Computed values

RPA@PBEsol//r2SCAN+rVV10 predicts that H₂S on low-cristobalite SiO₂(101) with OSiMe3 and OH densities of 2.4 and 2.4 per nm², respectively (coverage 0.61 per nm², intact) (remark: not checked against measurements; one of several forms of this termination) has an energy of adsorption, negative when adsorption is favorable of -0.32 eV.
r2SCAN+rVV10//rev-vdW-DF2 gives SiH2F2 adsorbed on Mo(111) (remark: the same calculation in rev-vdW-DF2 missed its lab check; some starts fell apart, so it may be short-lived) an E_ad (negative = bound) of -1.73 eV and a formation energy (gas-phase references: HF, SiH₄, H₂) of -4.34 eV.
RPBE-D3//r2SCAN+rVV10 predicts that CO2 adsorbed on fluorinated α-Al2O3(0001), with 15.3 bridging F per nm² (coverage 0.73 per nm², intact) (remark: not checked against measurements) has an energy of adsorption, negative when adsorption is favorable of -0.16 eV.
ωB97M-V//r2SCAN+rVV10 gives pyridine adsorbed on fluorinated monoclinic HfO2(-111), with 18.3 F per nm² (coverage 0.76 per nm², intact) (remark: not checked against measurements; the surface is metastable, as it has a lower form; a bond of the surface opens) an energy of adsorption, negative when adsorption is favorable of -1.45 eV.
rev-vdW-DF2//r2SCAN+rVV10 gives RuCpEt(CO)2 adsorbed on Si(100)-(2×1), with one OH and one H on each dimer, and every OH on the same side of the row (coverage 0.85 per nm², intact) (remark: not checked against measurements) an energy of adsorption, negative when adsorption is favorable of -0.61 eV.
RPBE//rev-vdW-DF2 gives Mo(N(CH3)2)4 adsorbed on Si-terminated tetragonal MoSi2(112) precovered with 3.6 N(CH3)2 per nm² (1.65 nm² cell) (remark: the same calculation in rev-vdW-DF2 missed its lab check on clean surfaces) an E_ad (negative = bound) of 0.31 eV.
RPBE//rev-vdW-DF2 gives Ru(PF₃)₅_ads on ruthenium (0001) (remark: the same calculation in rev-vdW-DF2 missed its lab check) an E_ad (negative = bound) of 0.42 eV and a formation energy relative to Ru(s), HF(g), PH₃(g) and H₂(g) of -6.25 eV.
RPA@PBEsol//r2SCAN+rVV10 predicts that the CF₂ adsorption complex on an isolated two-dimensional MoS₂ single layer (coverage 0.72 per nm², intact) (remark: not checked against measurements) has an energy of adsorption, negative when adsorption is favorable of -0.05 eV.
r2SCAN+rVV10//rev-vdW-DF2 gives Al(CH₃CH(CH₂)CH₃)2(acac)* on Al–Rh-terminated RhAl(110) (acac: acetylacetonate) (remark: the same calculation in rev-vdW-DF2 missed its lab check) an E_ad (negative = bound) of -2.13 eV and a formation energy relative to Al(s), CH₄(g), H₂O(g) and H₂(g) of 7.64 eV.
RPBE-D3//r2SCAN+rVV10 gives O₃ on the Ge(100)-(2×1):Cl surface, one Cl on every dimer atom (coverage 0.78 per nm², intact) (remark: not checked against measurements; distant slab atoms move, so it may depend on the cell's size; at best metastable, as a reacted form is lower in r2SCAN+rVV10; a bond of the surface opens) an energy of adsorption, negative when adsorption is favorable of -1.03 eV.
r2SCAN+rVV10//rev-vdW-DF2 predicts that adsorbed C₂H₂ on the aluminum-terminated (001) surface of θ-phase CuAl₂ precovered by 13.7 oxygen atoms per square nanometer (1.46 nm² cell) (remark: the same calculation in rev-vdW-DF2 missed its lab check on clean surfaces; the surface itself rearranges; the layer rearranges into a lower form than its reference; an adsorbed state may be short-lived; the layer has a lower arrangement that the search missed; may include a further rebuilding of the surface) has an E_ad (negative = bound) of -1.78 eV and a change in adsorbate binding energy from the clean surface (positive = weakened, negative = strengthened) of 0.69 eV.
r2SCAN+rVV10 predicts that atomic O adsorbed on β-Si₃N₄(10-10) carrying NH₂ (4.5 per nm²) and NH (4.5 per nm²) (coverage 0.76 per nm²) (remark: not checked against measurements; at best metastable, as a reacted form is lower in r2SCAN+rVV10; a bond of the surface opens) has an energy of adsorption, negative when adsorption is favorable of -2.85 eV and an adsorption energy with respect to 1/2 O₂(g) of -0.02 eV.